Simulation summary

According to vdW-DF3-opt2, Ni₄PdAlGa₂ (P4/mmm, #123) has a density of states within about 0.4 eV of the Fermi level of 0.419 states/eV per atom.

At the GGA-PBEsol level, Y substituting for Bi in La2BiO2 (I4/mmm) (1 in 5) shows a density of states within about 0.4 eV of the Fermi level of 0.232 states/eV per atom.

At the MS2 level, Mg₂NiS₄ (Imma, #74) shows a density of states within about 0.4 eV of the Fermi level of 0.390 states/eV per atom.

According to HSE06, Zr₂Pt₂GaAl (P6̄m2, #187) has a density of states within about 0.4 eV of the Fermi level of 0.536 states/eV per atom.

According to GGA-PBEsol, a neutral Cu vacancy in ZrRh2Cu (Fm-3m) (32-atom cell) has a density of states within about 0.4 eV of the Fermi level of 0.682 states/eV per atom.

At the HSE06 level, ScRhCu2 (P4/mmm) shows a density of states within about 0.4 eV of the Fermi level of 0.171 states/eV per atom.

According to r²SCAN, a Zn_Al center in CaGa₃Al (I4mm, #107) (on 1 of 9 sublattice sites) (remark: doubtful) has a density of states within about 0.4 eV of the Fermi level of 0.229 states/eV per atom.

According to OFR2, a Sc_Zr center (site 1 of 2) in Zr₂Pt₂Se₇Te (P3m1, #156) (on 1 of 6 sublattice sites) has a density of states within about 0.4 eV of the Fermi level of 0.167 states/eV per atom.

According to r²SCAN, S substituting for N (site 7 of 8) in Mo5Cr3N8 (P3m1) (12.5% S) has a density of states within about 0.4 eV of the Fermi level of 0.593 states/eV per atom.

At the HSE06 level, a neutral In vacancy in Th2Pd2In (P4/mbm) (30-atom cell) shows a density of states within about 0.4 eV of the Fermi level of 0.582 states/eV per atom.

At the MS-PBEl level, SrZrCu10 (Pmmm) shows a density of states within about 0.4 eV of the Fermi level of 0.529 states/eV per atom.

At the LDA level, a Mo_W center (next to 7 Ta and 7 W) in Ta₇W₅ (Cmmm, #65) (on 1 of 10 sublattice sites) shows a density of states within about 0.4 eV of the Fermi level of 0.821 states/eV per atom.

At the HSE06 level, a Va_Mg× center in MgSc₂Ru₄Al (P4/mmm, #123) (32-atom simulation cell) shows a density of states within about 0.4 eV of the Fermi level of 0.744 states/eV per atom.

At the r²SCAN level, TiNb₂Mo₆ (P3̄1m, #162) shows a density of states within about 0.4 eV of the Fermi level of 0.683 states/eV per atom.

At the rVV10 level, ScBiRu2O6 (R3) (remark: doubtful: the average over energy may be far from the value at the Fermi level itself, and can even change the other way) shows a density of states within about 0.4 eV of the Fermi level of 0.683 states/eV per atom.

According to WC, Bi substituting for Ru in RuO2 (Pa-3) (25% Bi) has a density of states within about 0.4 eV of the Fermi level of 0.595 states/eV per atom.